Computed values

silicon monosulfide (SiS) (Pmma, #51) was studied in r2SCAN, where its energy of formation equals -0.48 eV per atom.

Within r2SCAN, Be4B6O12S (I-43m, #217) is found to have an energy of formation of -2.62 eV per atom.

Mg2Ni4SiO8 (I4/mmm) was studied in r2SCAN+U, where its energy of formation equals -2.10 eV per atom.

zinc manganese tin nitride (ZnMnSnN3) (C222, #21) was studied in r2SCAN, where its energy of formation equals -0.13 eV per atom.

DyZrHg2 (Fm-3m) was studied in r2SCAN, where its energy of formation equals -0.35 eV per atom.

Cs2NaCdBiTe (Pmc2_1, #26) was studied in r2SCAN+rVV10, where its energy of formation equals -0.67 eV per atom.

cobalt vanadium selenide (CoV2Se4) (C2/m, #12) was studied in r2SCAN, where its energy of formation equals -0.79 eV per atom.

Cs2InAsTe (Ima2, #46) was studied in r2SCAN+rVV10, where its energy of formation equals -0.84 eV per atom.

Be5Sb2SiTe4 (P-4m2, #115) was studied in r2SCAN+rVV10, where its energy of formation equals -0.28 eV per atom.

Within PBEsol, neodymium scandium germanide (Nd3Sc2Ge3) (P6_3/mcm, #193) is found to have an energy of formation of -0.77 eV per atom.

ordered Cd0.5Zn0.5HfN2 (R3m, #160) was studied in r2SCAN+rVV10, where its energy of formation equals -1.04 eV per atom.

Within r2SCAN, Rb3Au3Zn4 intermetallic (P2_1/m, #11) is found to have an energy of formation of -0.24 eV per atom.

Y2NS (R-3m, #166) was studied in r2SCAN, where its energy of formation equals -2.10 eV per atom.

gold indium antimonide (Au2InSb) (P-6m2, #187) was studied in r2SCAN, where its energy of formation equals -0.17 eV per atom.

Within r2SCAN+rVV10, Y3BiMgSe3 (P4/mmm) is found to have an energy of formation of -1.59 eV per atom.

LiZnTiVN4 (Pc, #7) was studied in r2SCAN, where its energy of formation equals -0.97 eV per atom.